Sn-doped Rh(110) (one substitutional Sn in the topmost layer)
functional: rev-vdW-DF2
remark: this method missed its lab check on pure metals
formation energy of substitutional Sn on the Rh site (relative to bulk solid α-Sn and Rh): -2.36 eV

B in place of one Si atom in the top plane of the Si/Ti-terminated C54-TiSi2(131) surface, axes a < b < c, B relaxes off the site
functional: RPBE on rescaled rev-vdW-DF2 geometries
remark: the same calculation in rev-vdW-DF2 missed its lab check on pure metals
E_form(B_Si) with respect to BH3(g) − 3/2 H2(g) and solid Si: 0.01 eV
E_seg (vs. equivalent site 4.6 Å deep, negative when this site is preferred): -0.84 eV

Hf_Mo defect 1.2 Å beneath the Si-terminated hexagonal MoSi2(10-11) surface
functional: BEEF-vdW on rescaled rev-vdW-DF2 geometries
remark: the same calculation in rev-vdW-DF2 missed its lab check on pure metals
Hf_Mo defect formation energy with chemical potentials from solid Hf and solid Mo: -0.10 eV
E_seg (vs. equivalent site 4.6 Å deep, negative when this site is preferred): -0.41 eV

Sn-doped Ru(10-10) (one substitutional Sn in the topmost layer)
functional: r2SCAN+rVV10 on rescaled rev-vdW-DF2 geometries
remark: the same calculation in rev-vdW-DF2 missed its lab check on pure metals
formation energy of substitutional Sn on the Ru site (relative to bulk solid α-Sn and Ru): -1.95 eV
E_seg (vs. equivalent site 4.6 Å deep, negative when this site is preferred): -2.69 eV

As in place of one Ni atom 5.0 Å below the Ni/Si-terminated NiSi(010) surface, axes b < a < c
functional: r2SCAN+rVV10 on rescaled rev-vdW-DF2 geometries
remark: the same calculation in rev-vdW-DF2 missed its lab check on pure metals
reaction energy for substituting As for Ni, consuming AsH3(g) and releasing 3/2 H2(g) and ferromagnetic Ni(s): 3.16 eV

N in place of one Ti atom 4.0 Å below the Al-terminated Al3Ti(110) surface, N relaxes off the site
functional: r2SCAN+rVV10 on rescaled rev-vdW-DF2 geometries
remark: the same calculation in rev-vdW-DF2 missed its lab check on pure metals
E_form(N_Ti) with respect to NH3(g) − 3/2 H2(g) and solid Ti: 2.47 eV

Hf in place of one Mo atom 4.0 Å below the stepped Mo(321) surface
functional: r2SCAN+rVV10 on rescaled rev-vdW-DF2 geometries
remark: the same calculation in rev-vdW-DF2 missed its lab check on pure metals
Hf_Mo defect formation energy with chemical potentials from solid Hf and solid Mo: -0.46 eV

Cu(100) with one Cu atom 3.6 Å below the surface replaced by Ti
functional: RPBE on rescaled rev-vdW-DF2 geometries
remark: the same calculation in rev-vdW-DF2 missed its lab check on pure metals
Ti_Cu defect formation energy with chemical potentials from solid Ti and solid Cu: 0.19 eV
E_seg (vs. equivalent site 5.4 Å deep, negative when this site is preferred): 0.07 eV

single F-for-Ni substitution 0.2 Å under the mixed Al–Ni termination of NiAl(110), F relaxes off the site
functional: rev-vdW-DF2
remark: this method missed its lab check on pure metals
substitution energy with F referenced to HF(g) − ½ H2(g) and Ni to ferromagnetic bulk Ni: -0.55 eV
E_seg (vs. equivalent site 4.2 Å deep, negative when this site is preferred): -2.17 eV